Computed values

Q: What does PBEsol+SOC give for PtNi5 (P-6m2, No. 187)?
A: The calculated electronic band gap is 0.00 eV.

Task: estimate the LDA result for ZrGaAl2 (I4/mmm, No. 139).
Answer: volume per atom 16.8 Å^3/atom

Task: estimate the HSE06 result for HfZr3Ir4As4 (P-43m).
Answer: hole effective mass (harmonic mean over directions) 0.232 mₑ and energy relative to the composition-weighted average of ZrIrAs and HfIrAs in their F-43m forms -0.739 meV per atom

Task: estimate the r2SCAN result for Ga2InAsSb2 (Imm2, No. 44).
Answer: volume per atom 28.7 Å^3/atom

Q: What does rVV10 give for Li2H6PtO6 (P-3, No. 147) (remark: without LO-TO splitting)?
A: The highest phonon wavenumber at q = 0 (without LO–TO splitting) is 3400 1/cm.

Task: estimate the r2SCAN result for K2ZnSiS4 (I-4, No. 82).
Answer: volume per atom 24.4 Å^3/atom

Q: What does HSEsol give for Mo3Pt (P2/m, No. 10)?
A: The calculated electronic band gap is 0.00 eV.
In experiments on Mo3Pt (phase not stated), the band gap is 0 eV (a metal, no gap).

Q: What does rev-vdW-DF2 give for PbGeP2 (I-42d, No. 122)?
A: The lowest ω_opt(Γ) (< 0 if imaginary) is 49.68 1/cm.